Calculated properties

Task: estimate the PBEsol result for TiO2 with a rutile-type crystal structure ((111) film clamped to the lattice of SnO2, space group Cc, the ideal rutile cell's axes a ≤ b) (remark: the same calculation in PBEsol on the r2SCAN+rVV10 structure missed its lab check).
Answer: ε∞,aa 6.15, ε∞ along b 6.15 and optical permittivity ε∞ along c 7.92

Q: What does a collision-limit estimate on PBE0-D3(BJ) give for the gas-phase reaction SiCpMe3 → SiCpMe2 + Me (remark: not checked against measurements)?
A: The upper-limit estimate of log10(k∞ / s⁻¹) at T = 200 °C is -22.1, the upper-limit estimate of log10(k∞ / s⁻¹) at T = 300 °C is -15.0 and the upper-limit estimate of log10(k∞ / s⁻¹) at T = 400 °C is -10.0.